Calculated properties

When monoclinic yttrium zinc silicide YZn₂Si₂ in #12 (at the lattice parameters of YAl₂Si₂) is calculated with PBEsol, the mean distance to the nearest neighbour is 2.599 Å and the mean distance from the Zn site to its 8 nearest neighbours is 2.679 Å.
When tetragonal Mn₂Mg₂SeTe₃ in #115 (at the lattice parameters of Mg₂Zn₂SeTe₃) is calculated with HSE06, the mean distance to the nearest neighbour is 2.662 Å and the mean distance from the Mn site to its 4 nearest neighbours is 2.636 Å.
We ran r²SCAN on rhombohedral Mg₂SSe in #166 (biaxially strained by +1% in the (0001) plane, cell otherwise fixed) and found that its mean distance to the nearest neighbour is 2.666 Å, its shortest distance from Mg to its first shell of neighbours is 2.650 Å and its longest distance from Mg to its first shell of neighbours is 2.716 Å.
When Ba2Mg2As2O in P63/mmc (on the lattice of Ba2Mg2Sb2O) is calculated with r²SCAN, the mean distance to the nearest neighbour is 2.585 Å and the mean distance from the As site to its 3 nearest neighbours is 2.872 Å.
We ran r²SCAN on α-SnS in #62 (biaxially strained by +2.4% in the (010) plane, cell otherwise fixed) and found that its mean distance to the nearest neighbour is 2.636 Å, its shortest distance from S to its first shell of neighbours is 2.636 Å and its longest distance from S to its first shell of neighbours is 2.643 Å.
When cubic V-Cu compound VCu in #221 (at the lattice parameters of VRu) is calculated with r²SCAN, the mean distance to the nearest neighbour is 2.586 Å and the mean distance from the Cu site to its 8 nearest neighbours is 2.586 Å.
We ran r²SCAN on tetragonal Ga₂MgGeN₄ in #121 (at the lattice parameters of MgAl₂GeN₄) and found that its mean distance to the nearest neighbour is 1.887 Å and its mean distance from the Ga site to its 4 nearest neighbours is 1.929 Å.
We ran PBEsol on monoclinic strontium selenide SrSe₂ in #12 (remark: doubtful: the k-mesh, or the interpolation on it, may be too coarse) and found that its mean distance to the nearest neighbour is 2.760 Å.